Ni3C (R-3c): theory against experiment

Lattice constant a
- calculated, DFT (PBE): 4.598 Å
- calculated, r2SCAN meta-GGA: 4.551 Å
- calculated, DFT (PBEsol): 4.53 Å
- expt.: 4.553 Å
- expt.: 4.583 Å (trigonal)

Lattice constant c
- calculated, DFT (PBEsol): 12.8 Å
- calculated, r2SCAN meta-GGA: 12.82 Å
- calculated, DFT (PBE): 12.99 Å
- expt.: 12.99 Å (trigonal)
- expt.: 12.92 Å (rhombohedral, hexagonal axes)